Simulation summary

a-Si3N4 (4.3 NH2/nm², 4.3 NH/nm²) vs. a-SiO2 (4.1 OH/nm²), initial uptake of Hf(NO3)4 with no inhibitor, precursor partial pressure 10 Pa / transition-state theory on optB88-vdW//r2SCAN+rVV10 (no better than guessing on published processes) (remark: r2SCAN+rVV10 missed its lab check on sticking probabilities; first steps on ideal surfaces, not a film's selectivity; one patch of a glass that a learned potential made; the slab has a lower form; this approach missed its lab check on selectivity; uptake on Si3N4 may be too high) / log10 of the uptake rate ratio of Si3N4 to SiO2 at 250 °C: 1.9 / log10 of the uptake rate ratio of Si3N4 to SiO2 at 350 °C: 1.5